{"formula": "SbSeCl", "sg": "P3m1", "case": "sheet, 2 layers", "xc": "PET-MAD-S 1.6+D3(BJ) (machine-learned potential)", "cleavage energy [J m⁻²]": 0.3}
{"formula": "CdSe", "sg": "R3m", "case": "neutral Cd vacancy (site 3 of 3), 24-atom cell", "xc": "PBEsol", "remark": "doubtful: the moment doesn't fit the electron count, so bands are partly filled on this k-mesh", "total spin magnetic moment of the cell [Bohr magnetons]": 0.641, "maximum local spin moment [Bohr magnetons]": 0.084}
{"formula": "La3Cu4Al4", "sg": "I-42m, No. 121", "case": "substitutional Co on the Cu site, 1 of 12 replaced", "xc": "PBEsol", "substitutional energy [eV]": 0.3}
{"formula": "ordered W0.375Mo0.625", "sg": "Pmm2, No. 25", "case": "substitutional Cr on the Mo site (site 4 of 5), x_Cr = 10%", "xc": "r2SCAN", "a-axis length [Å]": 3.138, "cell length b [Å]": 4.441, "length of lattice vector c [Å]": 8.895, "average of the 8 shortest interatomic distances from the doping site [Å]": 2.706, "change in cell volume per atom [%]": -1.551}
{"formula": "CaAu6Zn6", "sg": "P6/mmm, No. 191", "case": "neutral antisite Zn on the Au sublattice (15-fold site), pure-element reservoirs, 39-atom supercell", "xc": "PET-MAD-S 1.6 (machine-learned potential)", "defect formation energy [eV]": 0.1}
{"formula": "MoPt3", "sg": "Pmmm", "case": "(110) surface, 6.8 Å film", "xc": "PBEsol", "DOS within ~0.2 eV of E_F [states/eV per atom]": 0.873}
{"formula": "Mg2Hf2Ti", "sg": "I4/mmm, No. 139", "case": "substitutional Li on the Mg site, 1 of 10 replaced", "xc": "PBEsol", "substitutional energy [eV]": 0.2}
{"formula": "BaMo2F8(010) surface", "sg": "Immm, No. 71", "case": "4.2 Å slab", "xc": "SevenNet-l3i5 (machine-learned potential)", "remark": "not the ground state", "surface formation energy [J m⁻²]": 0.1}
{"formula": "TiTaNbMo6(110) surface", "sg": "Fmm2, No. 42", "case": "8.6 Å slab", "xc": "optB88-vdW", "vacuum work function [eV]": 4.0}
{"formula": "YbAuIn(10-10) surface", "sg": "P-62m, No. 189", "case": "13.5 Å slab", "xc": "PET-OMat-S (machine-learned potential)", "surface formation energy [J m⁻²]": 1.1}
{"formula": "metallic silver (Ag)", "case": "substitutional Zr, 1 of 27 replaced", "xc": "r2SCAN", "remark": "doubtful", "substitutional energy [eV]": 0.6}
{"formula": "Y2ScN3(010) surface", "sg": "Immm, No. 71", "case": "9.5 Å slab", "xc": "PBEsol", "surface formation energy [J m⁻²]": 1.1}
{"formula": "PtTe2", "sg": "P63mc", "case": "sheet, 4 layers", "xc": "HISS+SOC", "DOS within ~0.2 eV of E_F [states/eV per atom]": 0.196}
{"formula": "ordered ZnSe0.2Te0.8(100) surface", "sg": "I-4m2, No. 119", "case": "6.4 Å slab", "xc": "HISS", "calculated E_gap [eV]": 2.6}
{"formula": "Sc2Mn2CoAl", "sg": "C2/m", "xc": "PET-OMat-S (machine-learned potential)", "formation energy per atom [eV per atom]": -0.3}
{"formula": "Ba2Zn2PAsO(010) surface", "sg": "Cm, No. 8", "case": "8.1 Å slab", "xc": "r2SCAN", "surface formation energy [J m⁻²]": 0.8}
{"formula": "Zr3Au", "sg": "P4/mmm, No. 123", "xc": "HSE06", "DOS within ~0.2 eV of E_F [states/eV per atom]": 0.585}
{"formula": "NdAuSb2(100) surface", "sg": "P4/nmm, No. 129", "case": "6.6 Å slab", "xc": "PBEsol", "vacuum work function [eV]": 4.0}
{"formula": "Ca2ZnO3", "sg": "Immm, No. 71", "xc": "LDA+U", "G_VRH [GPa]": 65.60, "Hill Young's modulus E_H [GPa]": 170.9, "ν_H": 0.303, "longitudinal acoustic velocity (polycrystalline average) [km/s]": 7.136, "transverse sound velocity v_t of the polycrystalline aggregate [km/s]": 3.795}
{"formula": "SrRu2SiP", "sg": "I4mm", "case": "neutral Sr vacancy, 25-atom cell, from the pure elements", "xc": "MACE-MPA-0 (machine-learned potential)", "defect formation energy [eV]": 3.5}
{"formula": "B2 CoGa", "sg": "Pm-3m", "case": "Au substituting for Co, 1 in 16", "xc": "rev-vdW-DF2", "remark": "doubtful: it includes the strain energy of another functional's geometry", "substitutional energy [eV]": 1.5}
{"formula": "Ca6RuO8", "sg": "I4/mmm, No. 139", "case": "neutral antisite Ru on the Ca sublattice, 30 atoms per supercell", "xc": "r2SCAN", "remark": "doubtful: the average over energy may be far from the value at the Fermi level itself, and can even change the other way", "DOS within ~0.4 eV of E_F [states/eV per atom]": 0.182, "electron spin polarization in an energy window around E_F [%]": -57.73}
{"formula": "Sc2Cu2In(100) surface", "sg": "P4/mbm, No. 127", "case": "10.7 Å slab", "xc": "r2SCAN+D3(BJ)+SOC", "DOS within ~0.2 eV of E_F [states/eV per atom]": 0.864}
{"formula": "Ti3Co4Al", "sg": "P4/mmm, No. 123", "xc": "r2SCAN", "a-axis length [Å]": 4.177, "length of lattice vector c [Å]": 5.897}
{"formula": "Ta2NbW5(100) surface", "sg": "I4/mmm, No. 139", "case": "4.5 Å slab", "xc": "r2SCAN", "vacuum work function [eV]": 4.7}
{"formula": "In2Ge2O7", "sg": "Fd-3m", "xc": "optB88-vdW", "calculated widest DOS gap near the Fermi level E_F [eV]": 1.471, "calculated energy gap between occupied and unoccupied states [eV]": 1.471, "expt.": "In2Ge2O7 (C2/m): band gap 4.43 eV"}
{"formula": "A15 Ta3Sn", "case": "substitutional Mo on the Sn site, 1 of 8 replaced", "xc": "r2SCAN", "a-axis length [Å]": 5.282, "average of the 12 shortest interatomic distances from the doping site [Å]": 2.905, "change in cell volume per atom [%]": -0.675}
{"formula": "YIn7P8", "sg": "P4/mmm, No. 123", "case": "dopants on mutually distant sites", "xc": "r2SCAN+SOC", "remark": "doubtful", "pair association energy (negative favors association) [eV]": -0.012}
{"formula": "FeIr2", "sg": "P21/m", "case": "neutral Ir vacancy (next to 6 Fe and 6 Ir), 24-atom cell", "xc": "r2SCAN", "DOS within ~0.4 eV of E_F [states/eV per atom]": 0.854, "electron spin polarization in an energy window around E_F [%]": -3.64, "total spin magnetic moment of the cell [Bohr magnetons]": 0.663, "maximum local spin moment [Bohr magnetons]": 3.099}
{"formula": "CoPt3Ni3", "case": "(010)-oriented film, ca. 7 Å thick, in the ordered crystal's own setting, outermost Pt sites occupied by Au", "xc": "BLYP", "DOS within ~0.2 eV of E_F [states/eV per atom]": 1.327, "electron spin polarization in an energy window around E_F [%]": -66.19, "maximum local spin moment [Bohr magnetons]": 1.897}
{"formula": "ordered GaP0.5Sb0.5", "sg": "P1, No. 1", "case": "neutral antisite P on the Ga sublattice (site 5 of 6), pure-element reservoirs, 24-atom supercell", "xc": "MACE-MPA-0 (machine-learned potential)", "defect formation energy [eV]": 1.6}
{"formula": "MnRuIrGe(110) surface", "sg": "F-43m, No. 216", "case": "4.2 Å slab", "xc": "PBEsol+DMFT", "max. long-lived d moment (PM state) [Bohr magnetons]": 3.850, "largest instantaneous d-shell moment m_inst [Bohr magnetons]": 3.966}